Computed values

Task: estimate the DD-r2SCAN result for the point defect Ga(Sn) in rutile SnO₂ (net spin 1 μB at charge 0 and 0 μB at charge -1) (remark: the carrier changes its orbital on the way; from an extrapolated curve; such barriers missed their lab check, and real ones can be far lower).
Answer: classical activation energy for hole capture at charge -1, from the CC diagram 0.00 eV

Task: estimate the HSE06 result for the point defect N(O) in HfZrO₄ (hafnium zirconium oxide) [Pc, no. 7] (on the O site with 2 Hf + 1 Zr neighbours at a mean 2.11 Å, net spin 0 μB at charge +1 and 1 μB at charge 0) (remark: a lower electronic state was found; one charge is never the lowest (negative U); one vibration describes it poorly; the host also self-traps holes; such barriers missed their lab check, and real ones can be far lower).
Answer: classical activation energy for hole capture at charge 0, from the CC diagram 0.05 eV

Task: estimate the HSE06 result for the P(Si)–V(C) complex in 4H-SiC [P6₃mc, no. 186] (on the hexagonal site of Si and the quasi-cubic site of C, net spin 1 μB at charge 0 and 0 μB at charge -1) (remark: such barriers missed their lab check, and real ones can be far lower).
Answer: classical barrier for electron capture at charge state 0 (configuration-coordinate diagram) 0.03 eV, Eb (Marcus), electron capture, q = 0 0.02 eV and hole capture barrier from Marcus theory (initial charge state -1) 1.59 eV

Task: estimate the HISS result for Al on Si's site in ZrSiO4 [I41/amd] (net spin 1 μB at charge 0 and 0 μB at charge -1) (remark: the same atoms are lower as another defect; from an extrapolated curve; such barriers missed their lab check, and real ones can be far lower).
Answer: classical activation energy for hole capture at charge -1, from the CC diagram 0.01 eV and hole capture barrier from Marcus theory (initial charge state -1) 0.01 eV

Q: What does r²SCAN give for the point defect Zn(Si) in zinc-blende SiGe (an ordered alloy, net spin 2 μB at charge 0 and 1 μB at charge -1) (remark: the spin is unsure; depends on the cell's size; from an extrapolated curve; such barriers missed their lab check, and real ones can be far lower)?
A: The classical activation energy for hole capture at charge -1, from the CC diagram is 0.12 eV and the hole capture barrier from Marcus theory (initial charge state -1) is 0.09 eV.

Task: estimate the r²SCAN result for the Li(Zn)–N(O) complex in InGaZnO₄ (indium gallium zinc oxide) [P2/m, no. 10] (with its cations ordered, on the O site with 2 Ga + 2 Zn neighbours at a mean 2.03 Å, net spin 1 μB at charge -1 and 0 μB at charge -2) (remark: the pair isn't bound at some charges; one charge would lose its carrier to a band; from an extrapolated curve; such barriers missed their lab check, and real ones can be far lower).
Answer: classical activation energy for hole capture at charge -2, from the CC diagram 0.11 eV

Task: estimate the r²SCAN result for the C(N)–Hᵢ complex in beta-Si₃N₄ (on the N site with 3 Si neighbours at a mean 1.74 Å, net spin 1 μB at charge -1 and 0 μB at charge -2, in a metastable form at charge -2) (remark: one charge is never the lowest (negative U); the pair isn't bound at some charges; such barriers missed their lab check, and real ones can be far lower).
Answer: classical barrier for electron capture at charge state -1 (configuration-coordinate diagram) 0.33 eV

Task: estimate the DD-r2SCAN result for the point defect P(Al) in AlN (aluminum nitride) (net spin 0 μB at charge +2 and 1 μB at charge +1) (remark: one charge is never the lowest (negative U); from an extrapolated curve; such barriers missed their lab check, and real ones can be far lower).
Answer: classical barrier for electron capture at charge state +2 (configuration-coordinate diagram) 0.00 eV, Eb (Marcus), electron capture, q = +2 0.02 eV and hole capture barrier from Marcus theory (initial charge state +1) 1.70 eV

Task: estimate the r²SCAN result for the Sn(Ga)–V(O) complex in beta-Ga₂O₃ (on the Ga site with 4 O neighbours at a mean 1.84 Å and the O site with 3 Ga neighbours at a mean 1.91 Å, net spin 1 μB at charge +2 and 0 μB at charge +1, in a metastable form at charge +2) (remark: one charge is never the lowest (negative U); the pair isn't bound at some charges; the host also self-traps holes; such barriers missed their lab check, and real ones can be far lower).
Answer: classical activation energy for hole capture at charge +1, from the CC diagram 0.07 eV and hole capture barrier from Marcus theory (initial charge state +1) 0.07 eV

Q: What does HSE06 give for the N(O)–V(O) complex in monoclinic HfO₂ (on the O site with 4 Hf neighbours at a mean 2.20 Å and the O site with 3 Hf neighbours at a mean 2.08 Å, net spin 1 μB at charge +2 and 0 μB at charge +1, in a metastable form at charge +2) (remark: one charge is never the lowest (negative U); the host also self-traps holes; such barriers missed their lab check, and real ones can be far lower)?
A: The classical activation energy for hole capture at charge +1, from the CC diagram is 0.02 eV and the hole capture barrier from Marcus theory (initial charge state +1) is 0.03 eV.

Q: What does HISS give for the point defect Cr(La) in A-type La₂O₃ (net spin 3 μB at charge 0 and 4 μB at charge -1) (remark: one vibration describes it poorly; from an extrapolated curve; such barriers missed their lab check, and real ones can be far lower)?
A: The classical barrier for electron capture at charge state 0 (configuration-coordinate diagram) is 0.09 eV.

Task: estimate the HSE06 result for the Be(Ga)–Mg(Ga) complex in GaN (gallium nitride) (net spin 1 μB at charge -1 and 0 μB at charge -2) (remark: the pair isn't bound at some charges; such barriers missed their lab check, and real ones can be far lower).
Answer: classical barrier for electron capture at charge state -1 (configuration-coordinate diagram) 0.78 eV

Q: What does DD-r2SCAN give for the point defect Li(Al) in corundum (Al₂O₃) (net spin 2 μB at charge +2 and 1 μB at charge +1) (remark: such barriers missed their lab check, and real ones can be far lower)?
A: The classical activation energy for hole capture at charge +1, from the CC diagram is 0.01 eV and the hole capture barrier from Marcus theory (initial charge state +1) is 0.02 eV.

Task: estimate the HSE06 result for the point defect Mg(B) in h-BN (net spin 1 μB at charge 0 and 0 μB at charge -1) (remark: it has rearranged away from the named sites; from an extrapolated curve; such barriers missed their lab check, and real ones can be far lower).
Answer: classical activation energy for hole capture at charge -1, from the CC diagram 1.13 eV

Q: What does r²SCAN give for the point defect Cu(Ti) in tetragonal SrTiO₃ (net spin 2 μB at charge -1 and 1 μB at charge -2) (remark: depends on the cell's size; may include a distortion of the host itself; from an extrapolated curve; such barriers missed their lab check, and real ones can be far lower)?
A: The classical barrier for electron capture at charge state -1 (configuration-coordinate diagram) is 0.02 eV.

Q: What does DD-r2SCAN give for the As(Si)–Pt(Si) complex in Si (net spin 1 μB at charge 0 and 2 μB at charge -1) (remark: the spin is unsure; from an extrapolated curve; such barriers missed their lab check, and real ones can be far lower)?
A: The classical activation energy for hole capture at charge -1, from the CC diagram is 1.19 eV.